First-principles data

Crystal  Symmetry  Case  Method  Remark  Result
oxidative addition of SiH2Cl2 to Rh(acac)(CO) to form Rh(SiH2Cl)(acac)Cl(CO) in the gas phase  -  acac: acetylacetonate  PBE0-D3(BJ)//ωB97X-D3(BJ)  the same calculation in ωB97M-V missed its lab check on transition metals' reaction enthalpies  reaction enthalpy at 298 K -123.3 kJ/mol
aluminium nitride  P6_3mc  ordered alloy with B substituting for 1 of 8 Al atoms, wurtzite structure, neutral Al7BN8 cell of symmetry P3m1, in shear on (10-10) along [-12-10], other stresses relaxed  DFT-r2SCAN  past the peak, where the crystal may have given way  strain normal to the plane (at 13% shear strain) 1.8 %